First-principles data

We ran r²SCAN on r²SCAN+rVV10 geometries on reacted AlEt3 (split into Al (on N) and 3 × C2H5 (on Si)) on bare β-Si3N4(0001) (coverage 0.67 per nm²) (remark: the surface is metastable, as it has a lower form; other products may be lower) and found that its change in the vacuum energy level from the adsorbate-free to the adsorbate-covered surface is -0.60 eV.